Task: estimate the r2SCAN result for Pt₃MgLa₂Si₄ (P4̄m2).
Answer: ρλ along the worst axis 43.8 ×10⁻¹⁶ Ω m²

Task: estimate the r²SCAN+rVV10 result for VTe3 (P21/m).
Answer: ρλ along the worst axis 133 ×10⁻¹⁶ Ω m²

Task: estimate the r2SCAN result for NiCo₁₄Cr (P4/mmm).
Answer: ρλ along the worst axis 10.3 ×10⁻¹⁶ Ω m² and current spin polarisation P 0.0 %

Q: What does r2SCAN give for Ga₄ZnRh₃Y₂ (P4̄m2)?
A: The ρλ along the worst axis is 31.4 ×10⁻¹⁶ Ω m².

Q: What does r2SCAN give for YMg2Ru (Cmcm)?
A: The ρλ along the worst axis is 19.4 ×10⁻¹⁶ Ω m².

Task: estimate the r2SCAN result for CaCu2Ga2 (P4/nmm).
Answer: ρλ along the worst axis 22.5 ×10⁻¹⁶ Ω m²

Task: estimate the r2SCAN result for Rh₅Mn (Amm2).
Answer: ρλ along the worst axis 12.2 ×10⁻¹⁶ Ω m²

Q: What does r2SCAN give for Cu₇Ni₅ (C2/m)?
A: The ρλ along the worst axis is 17.6 ×10⁻¹⁶ Ω m².

Task: estimate the r2SCAN result for CrRh4IrGa2 (P4/mmm).
Answer: ρλ along the worst axis 22.8 ×10⁻¹⁶ Ω m²

Task: estimate the r2SCAN result for AlHf₂Sc₂ (Cmcm).
Answer: ρλ along the worst axis 57.6 ×10⁻¹⁶ Ω m²

Q: What does r2SCAN give for InLa₆Si₂ (Immm)?
A: The ρλ along the worst axis is 65.5 ×10⁻¹⁶ Ω m² and the current spin polarisation P is -13 %.

Task: estimate the r2SCAN result for Ta6Mo5Fe (Immm).
Answer: ρλ along the worst axis 13.9 ×10⁻¹⁶ Ω m²

Task: estimate the r2SCAN result for NiHfSi₂ (Immm).
Answer: ρλ along the worst axis 25.4 ×10⁻¹⁶ Ω m²

Task: estimate the r2SCAN result for CuYbSb (P6₃/mmc).
Answer: ρλ along the worst axis 137 ×10⁻¹⁶ Ω m²

Q: What does r2SCAN give for LuTiGe (P4/nmm)?
A: The ρλ along the worst axis is 62.3 ×10⁻¹⁶ Ω m² and the current spin polarisation P is -7 %.

Task: estimate the r2SCAN result for Ni₁₄FeAs (P4/mmm).
Answer: ρλ along the worst axis 10.6 ×10⁻¹⁶ Ω m² and current spin polarisation P 53 %

Q: What does r2SCAN give for AlPdPt₂ (Fmmm)?
A: The ρλ along the worst axis is 13.7 ×10⁻¹⁶ Ω m².

Task: estimate the r2SCAN result for InAgRuLa₂ (P2₁/m).
Answer: ρλ along the worst axis 31.3 ×10⁻¹⁶ Ω m²

Task: estimate the r2SCAN result for WNi5Zn4 (P4/mmm).
Answer: ρλ along the worst axis 12.1 ×10⁻¹⁶ Ω m²

Q: What does r2SCAN give for Ag₂ZrSc (P4mm)?
A: The ρλ along the worst axis is 15.9 ×10⁻¹⁶ Ω m².

Q: What does r2SCAN give for YbMo6Se8 (R-3)?
A: The ρλ along the worst axis is 63.7 ×10⁻¹⁶ Ω m² and the current spin polarisation P is 14 %.

Q: What does r2SCAN give for HgPdLa (P6̄2m)?
A: The ρλ along the worst axis is 23.7 ×10⁻¹⁶ Ω m².

Q: What does r2SCAN give for LaY2Cu2Ga2 (R-3m)?
A: The ρλ along the worst axis is 40.6 ×10⁻¹⁶ Ω m².

Task: estimate the r2SCAN result for Al₂Rh₂NiFeTi₂ (P4̄m2).
Answer: ρλ along the worst axis 25.1 ×10⁻¹⁶ Ω m²

Task: estimate the r2SCAN result for Zn₆Zr₂Sc (P6/mmm).
Answer: ρλ along the worst axis 18.2 ×10⁻¹⁶ Ω m²

Task: estimate the r2SCAN result for Gd3Ag2Al7 (R-3m).
Answer: ρλ along the worst axis 29.4 ×10⁻¹⁶ Ω m² and current spin polarisation P -40 %

Task: estimate the r2SCAN result for Ga₂Zn₉La₃ (Immm).
Answer: ρλ along the worst axis 25.5 ×10⁻¹⁶ Ω m²

Task: estimate the r2SCAN result for Ga₃Pd₂RhHf₃ (P6̄).
Answer: ρλ along the worst axis 349 ×10⁻¹⁶ Ω m²

Task: estimate the r2SCAN result for NbTa₂In₂Se₆ (R32).
Answer: ρλ along the worst axis 495 ×10⁻¹⁶ Ω m²

Q: What does r2SCAN give for ScMn2Co9 (R-3m)?
A: The ρλ along the worst axis is 14.0 ×10⁻¹⁶ Ω m² and the current spin polarisation P is 62 %.

Task: estimate the r2SCAN result for In₃Pd₂ (P3̄m1).
Answer: ρλ along the worst axis 19.9 ×10⁻¹⁶ Ω m²

Task: estimate the r2SCAN result for Sn₂Al₃MnLa₃ (P6̄2m).
Answer: ρλ along the worst axis 42.2 ×10⁻¹⁶ Ω m²